According to r2SCAN+rVV10, La6SnSb in Fm-3m has an electric field gradient V_zz at the La site of 12.43 10²¹ V/m², a lanthanum quadrupole asymmetry parameter of 0.33 and a position of the highest-frequency ¹³⁹La NQR line of 13.12 MHz.
According to r2SCAN+rVV10, LaTcOsGe2 in #119 has an electric field gradient V_zz at the La site of -20.14 10²¹ V/m², a lanthanum quadrupole asymmetry parameter of 0.00 and a position of the highest-frequency ¹³⁹La NQR line of 21.50 MHz.